Within PBEsol ΔSCF on r²SCAN+rVV10 geometries, a surface Ga atom (bonded to 4 O, and to N of the adsorbate; 1.0 Å below the adsorbate-free surface's top heavy atom) beside intact adsorbed SiH3(NMe2) on amorphous InGaZnO₄ with a surface OH density of 6.9 nm⁻² (coverage 0.86 per nm²) (remark: its lab check passed, but had no case like this; one small patch, and a learned potential made the glass; the surface is metastable, as it has a lower form; partly dissociated, with a bond stretched by over 18%) is found to have a Ga 2p3/2 CLS relative to the substrate component of 0.22 eV.